Calculated properties

Q: What does r²SCAN give for V₃W₃Ge₂ in R32, #155?
A: The electrons per atom (filled shells, V 3d) is 4.0, the band centre from the Fermi level (filled shells, V 3d) is -2.04 eV, the electrons per atom (filled shells, W 5d) is 5.1, the band centre from the Fermi level (filled shells, W 5d) is -2.82 eV, the electrons per atom (filled shells, Ge 4s) is 1.3 and the band centre from the Fermi level (filled shells, Ge 4s) is -10.23 eV.

Q: What does r²SCAN give for MnFeOTe in P2₁/m, #11?
A: The electrons per atom (filled shells, Mn 3d) is 5.2, the band centre from the Fermi level (filled shells, Mn 3d) is -3.68 eV, the electrons per atom (filled shells, Fe 3d) is 6.5, the band centre from the Fermi level (filled shells, Fe 3d) is -3.36 eV, the electrons per atom (filled shells, O 2p) is 5.2 and the band centre from the Fermi level (filled shells, O 2p) is -5.65 eV.

Task: estimate the r2SCAN+U+rVV10 result for CuC₂O₄·3H₂O in Pcca, #54.
Answer: electrons per atom (filled shells, O 2p) 4.9 and band centre from the valence band top (filled shells, O 2p) -4.32 eV

Q: What does r²SCAN give for Mg2Rh5SnP2 in P4/mbm?
A: The electrons per atom (filled shells, P 3p) is 3.5 and the band centre from the Fermi level (filled shells, P 3p) is -6.06 eV.

Q: What does r²SCAN give for PdAuZn₅ in P4/mmm, #123?
A: The electrons per atom (filled shells, Pd 4d) is 9.6, the band centre from the Fermi level (filled shells, Pd 4d) is -3.64 eV, the electrons per atom (filled shells, Au 5d) is 9.8, the band centre from the Fermi level (filled shells, Au 5d) is -5.25 eV, the electrons per atom (filled shells, Zn 3d) is 10 and the band centre from the Fermi level (filled shells, Zn 3d) is -7.71 eV.

Q: What does r2SCAN+rVV10 give for C14H12BClN2O2 in C2/m?
A: The electrons per atom (filled shells, C 2p) is 2.8, the band centre from the valence band top (filled shells, C 2p) is -4.43 eV, the electrons per atom (filled shells, H 1s) is 0.7, the band centre from the valence band top (filled shells, H 1s) is -5.59 eV, the electrons per atom (filled shells, B 2p) is 1.3 and the band centre from the valence band top (filled shells, B 2p) is -3.99 eV.

Q: What does r2SCAN+rVV10 give for La₄N₂Te₃ in C2/m, #12?
A: The electrons per atom (filled shells, La 5d) is 1.8, the band centre from the valence band top (filled shells, La 5d) is -2.25 eV, the electrons per atom (filled shells, La 4f) is 0.2, the band centre from the valence band top (filled shells, La 4f) is -1.02 eV, the electrons per atom (filled shells, N 2p) is 3.8 and the band centre from the valence band top (filled shells, N 2p) is -1.25 eV.

Q: What does r²SCAN give for La5AgAu4 in P4/mmm?
A: The electrons per atom (filled shells, Au 5d) is 9.6 and the band centre from the Fermi level (filled shells, Au 5d) is -4.84 eV.

Task: estimate the r²SCAN result for Mg₄Pd₂InAl in P-6m2, #187.
Answer: electrons per atom (filled shells, Pd 4d) 9.5, band centre from the Fermi level (filled shells, Pd 4d) -3.50 eV, electrons per atom (filled shells, In 5s) 1.4, band centre from the Fermi level (filled shells, In 5s) -5.83 eV, electrons per atom (filled shells, In 5p) 3.0 and band centre from the Fermi level (filled shells, In 5p) -2.62 eV

Task: estimate the r2SCAN+U result for TlAc₂CoO₆ in P4mm, #99.
Answer: electrons per atom (filled shells, Ac 6d) 1.1, band centre from the valence band top (filled shells, Ac 6d) -2.84 eV, electrons per atom (filled shells, Ac 5f) 0.4, band centre from the valence band top (filled shells, Ac 5f) -2.65 eV, electrons per atom (filled shells, O 2p) 4.8 and band centre from the valence band top (filled shells, O 2p) -2.29 eV

Task: estimate the r2SCAN+U result for NaFe₂(HPO₄)(PO₄) in P-1, #2.
Answer: electrons per atom (filled shells, Fe 3d) 6.2, band centre from the valence band top (filled shells, Fe 3d) -3.36 eV, electrons per atom (filled shells, H 1s) 0.4, band centre from the valence band top (filled shells, H 1s) -9.45 eV, electrons per atom (filled shells, P 3p) 1.1 and band centre from the valence band top (filled shells, P 3p) -6.84 eV

Task: estimate the r2SCAN+rVV10 result for Rb₂MoS₄ in Pnma, #62.
Answer: electrons per atom (filled shells, Rb 4p) 6.0, band centre from the valence band top (filled shells, Rb 4p) -9.87 eV, electrons per atom (filled shells, Mo 4d) 4.9, electrons per atom (filled shells, S 3p) 4.6 and band centre from the valence band top (filled shells, S 3p) -1.74 eV

Q: What does r²SCAN give for Sr₃YTi₂O₉ in P-3m1, #164?
A: The electrons per atom (filled shells, Y 4d) is 1.3, the band centre from the Fermi level (filled shells, Y 4d) is -2.61 eV, the electrons per atom (filled shells, Ti 3d) is 2.0, the band centre from the Fermi level (filled shells, Ti 3d) is -3.00 eV, the electrons per atom (filled shells, O 2p) is 5.0 and the band centre from the Fermi level (filled shells, O 2p) is -1.91 eV.

Q: What does r²SCAN give for Sc₂Pt₄Al₃ in Cmce, #64?
A: The electrons per atom (filled shells, Sc 3d) is 1.7, the band centre from the Fermi level (filled shells, Sc 3d) is -2.48 eV, the electrons per atom (filled shells, Pt 5d) is 9.0, the band centre from the Fermi level (filled shells, Pt 5d) is -4.00 eV, the electrons per atom (filled shells, Al 3p) is 2.3 and the band centre from the Fermi level (filled shells, Al 3p) is -3.99 eV.

Q: What does r²SCAN give for ScMgCu₂ in P4/mmm, #123?
A: The electrons per atom (filled shells, Sc 3d) is 2.1, the band centre from the Fermi level (filled shells, Sc 3d) is -1.97 eV, the electrons per atom (filled shells, Cu 3d) is 9.8 and the band centre from the Fermi level (filled shells, Cu 3d) is -3.27 eV.

Task: estimate the r²SCAN result for Ba₂CePoO₆ in R-3, #148.
Answer: electrons per atom (filled shells, Ba 5p) 5.9, band centre from the valence band top (filled shells, Ba 5p) -11.96 eV, electrons per atom (filled shells, Ce 5d) 1.5, band centre from the valence band top (filled shells, Ce 5d) -3.39 eV, electrons per atom (filled shells, Ce 4f) 0.9 and band centre from the valence band top (filled shells, Ce 4f) -1.89 eV

Q: What does r²SCAN give for ThPu2N4 in Cmcm?
A: The electrons per atom (filled shells, Th 6d) is 1.6, the band centre from the Fermi level (filled shells, Th 6d) is -3.23 eV, the electrons per atom (filled shells, Th 5f) is 0.6, the band centre from the Fermi level (filled shells, Th 5f) is -2.43 eV, the electrons per atom (filled shells, Pu 6d) is 1.6 and the band centre from the Fermi level (filled shells, Pu 6d) is -3.27 eV.

Task: estimate the r2SCAN+rVV10 result for CsRbAgCl₃ in P2₁/m, #11.
Answer: electrons per atom (filled shells, Cs 5p) 6.0, band centre from the valence band top (filled shells, Cs 5p) -6.38 eV, electrons per atom (filled shells, Rb 4p) 6.0, band centre from the valence band top (filled shells, Rb 4p) -8.63 eV, electrons per atom (filled shells, Ag 4d) 9.9 and band centre from the valence band top (filled shells, Ag 4d) -1.78 eV

Q: What does r2SCAN+rVV10 give for KAcTeSe in R3m, #160?
A: The electrons per atom (filled shells, K 3p) is 6.0, the band centre from the valence band top (filled shells, K 3p) is -13.17 eV, the electrons per atom (filled shells, Ac 6d) is 1.8, the electrons per atom (filled shells, Ac 5f) is 0.4, the band centre from the valence band top (filled shells, Ac 5f) is -1.77 eV and the electrons per atom (filled shells, Te 5s) is 1.7.

Task: estimate the r²SCAN result for Ti₃Pd₂Al₃ in Pmmm, #47.
Answer: electrons per atom (filled shells, Ti 3d) 2.9, band centre from the Fermi level (filled shells, Ti 3d) -1.68 eV, electrons per atom (filled shells, Pd 4d) 9.2, band centre from the Fermi level (filled shells, Pd 4d) -3.83 eV, electrons per atom (filled shells, Al 3p) 2.4 and band centre from the Fermi level (filled shells, Al 3p) -3.14 eV

Task: estimate the r2SCAN+U result for BaMnO(BO₃) in Pnma, #62.
Answer: electrons per atom (filled shells, O 2p) 5.1 and band centre from the valence band top (filled shells, O 2p) -3.38 eV

Task: estimate the r²SCAN result for NbV₂Ga in P4/mmm, #123.
Answer: electrons per atom (filled shells, Nb 4d) 4.4, band centre from the Fermi level (filled shells, Nb 4d) -2.20 eV, electrons per atom (filled shells, V 3d) 3.9, band centre from the Fermi level (filled shells, V 3d) -1.75 eV, electrons per atom (filled shells, Ga 4s) 1.1 and band centre from the Fermi level (filled shells, Ga 4s) -7.22 eV

Task: estimate the r²SCAN result for perovskite-type DyRh₃B.
Answer: electrons per atom (filled shells, Dy 5d) 2.0, band centre from the Fermi level (filled shells, Dy 5d) -2.68 eV, electrons per atom (filled shells, Rh 4d) 8.3, band centre from the Fermi level (filled shells, Rh 4d) -2.57 eV, electrons per atom (filled shells, B 2p) 2.4 and band centre from the Fermi level (filled shells, B 2p) -4.37 eV

Q: What does r2SCAN+U give for Fe₅O₂F₈ in P2₁/c, #14?
A: The electrons per atom (filled shells, Fe 3d) is 5.9, the band centre from the valence band top (filled shells, Fe 3d) is -4.71 eV, the electrons per atom (filled shells, O 2p) is 5.2, the band centre from the valence band top (filled shells, O 2p) is -3.51 eV, the electrons per atom (filled shells, F 2p) is 5.7 and the band centre from the valence band top (filled shells, F 2p) is -5.61 eV.